With r2SCAN+rVV10, we obtain for a free-standing (112) film of 3 cation layers cut from tetragonal (P42/nmc) Hf0.5Zr0.5O2 (indexed on a 3.6 × 3.6 × 5.2 Å cell, Hf and Zr in alternate planes, bare, held to its symmetry) (remark: not checked against measurements; keeps its phase only while its symmetry is held) a spacing between cation layers 1 and 2 (counted from the surface, mean of both faces) of 1.697 Å.

Calculations on atomic H adsorbed on Si-terminated tetragonal MoSi2(112) precovered with 1.6 N(CH3)2 per nm² (in-plane cell area 1.24 nm²) with rev-vdW-DF2 yield a net Bader charge on the adsorbate of -0.63 e, a work function change on adsorption of 0.06 eV and a highest harmonic wavenumber of the adsorbate of 1975 cm-1.

With r2SCAN+rVV10, we obtain for a C atom (bonded to 3 H and Al) of gaseous dichloro(methyl)aluminium (AlMeCl2) (one molecule in free space) a bond length C-H of 1.09 Å and a bond length C-Al of 1.92 Å.

Calculations on Cl substituting for O (Cl<sub>O</sub>) in anatase (titania) (μ<sub>i</sub> = μ<sub>i</sub>(pure element) for every species) with hybrid DFT (HSE06) (remark: not checked against measurements) yield a formation energy with Fermi level in mid gap of 1.95 eV, a most stable charge with Fermi level in mid gap of 1 e and a formation energy with Fermi level at valence band top (charge +1) of 0.11 eV.

Calculations on an O atom (neighbours Ga at 1.82 Å (which has 4 O), In at 2.10 Å (5 O), In at 2.17 Å (6 O)) in non-crystalline In–Ga–Zn oxide with [In]:[Ga]:[Zn] = 2:1:1 (defect-free, melt-quenched sample 5) with LAK ΔSCF on r2SCAN geometries (remark: not checked against measurements; a learned potential made the glass) yield a core-level O 1s binding-energy shift (relative to its element's mean in the defect-free film) of 0.09 eV.

With DFT (PBEsol), we obtain for Sr<sub>2</sub>TiO<sub>4</sub> (Ruddlesden-Popper) ((001) film clamped to the lattice of SrVO3, space group I4/mmm, the ideal Ruddlesden-Popper cell's axes a ≤ b, single domain at 0 K and fixed strain) (remark: the same calculation in r2SCAN+rVV10 missed its lab check) a permittivity between fields of ±1 MV/cm (normal to the film) of 22.2, a polarization induced by 1 MV/cm (normal to the film) of 1.88 μC/cm² and an energy density stored at 1 MV/cm (normal to the film) of 0.94 J/cm³.

With ωB97X-D3(BJ), we obtain for gaseous Ir(SiH2Cl)(MeCp)Cl a dipole moment of 6.16 D.

With RPBE//r2SCAN+rVV10, we obtain for the etch step *Ir + *Cl → IrCl(g) (the Ir is an adatom, and takes Cl from the terrace) on Ir(111) with 1.0 Cl/nm² on the terrace (surface area of 1.02 nm² per cell) (remark: not checked against measurements; its electronic state is in doubt; the saddle may be that of another motion) an activation barrier of 0.04 eV and a reverse barrier (from the adsorbed products) of 0.55 eV.

Calculations on PF<sub>3</sub>* on Si-terminated CoSi<sub>2</sub>(111) with RPBE//rev-vdW-DF2 (remark: the same calculation in rev-vdW-DF2 missed its lab check on binding energies) yield a harmonic free energy of adsorption at 10 Pa (200 °C) of 0.66 eV, a harmonic free energy of adsorption at 10 Pa (300 °C) of 0.92 eV and a harmonic free energy of adsorption at 10 Pa (400 °C) of 1.18 eV.

Calculations on a near-interface Si dangling bond backed by three O, SiO<sub>2</sub> on Si<sub>0.75</sub>Ge<sub>0.25</sub>(001) strained to Si (3.6 Å into the amorphous SiO2 from interface 2, total charge 0, reaction: Si-Cl + H2O → Si-OH + HCl) with r2SCAN + transition-state theory with a kT/h prefactor (remark: one path at one site in one model; not checked against measurements) yield a log10 of the zero-point-corrected reverse rate per second (at 125 °C) of -5.2 and a log10 of the zero-point-corrected reverse rate per second (at 400 °C) of 2.4.

Calculations on an O atom (bonded to C; accepting an H bond from O) of gaseous acetylacetone (enol) (Hacac) (one molecule in free space) with RPBE ΔSCF on r2SCAN+rVV10 geometries yield a core-level O 1s binding energy (from the vacuum level, calibrated to one measured line) of 537.13 eV and a core-level O 1s binding-energy shift (relative to O bonded to 2 H in gaseous H2O) of -2.77 eV.

With LAK with a full core hole on r2SCAN geometries, we obtain for an O atom (neighbours Ga at 1.84 Å (which has 4 O), Zn at 2.04 Å (4 O), Zn at 2.06 Å (4 O), In at 2.20 Å (6 O); 3.68 Å from the defect) at an O vacancy (charge +2; the missing O was bonded to 2 In, 1 Ga and 1 Zn; nearest metals In at 2.0 Å, Zn at 2.2 Å, Ga at 2.3 Å, In at 2.7 Å and Zn at 3.3 Å) in non-crystalline In–Ga–Zn oxide with [In]:[Ga]:[Zn] = 1:3:6 (remark: such values missed their lab check; a learned potential made the glass; includes a lasting rearrangement of the glass) a shift of the onset of the O K-edge absorption (relative to the same atom without the defect) of 0.03 eV and a shift of the centroid of the O K-edge absorption (relative to the same atom without the defect) of 0.21 eV.